DFT results

r²SCAN+SOC gives the (101̄0) facet of Mg₆In₂Ga (space group P6̄2m, no. 189) (13.9 Å slab) (remark: doubtful: it includes the strain energy of another functional's geometry) a surface energy of 0.68 J/m2.